Computed values

| formula | space group | case | functional | result |
|---|---|---|---|---|
| MnSiN2 | P63/mmc | on the lattice of MnCN2 | rMS-RPBEl | electronic density of states near the Fermi level (within about 0.2 eV) 0.319 states/eV per atom; maximum local spin moment 3.459 μ_B |
| Nb4ZrB6 | Cmmm, orthorhombic | - | PET-OMat-S (machine-learned potential) | min. optical phonon freq. at Γ (imag. as negative) 136.0 cm⁻¹ |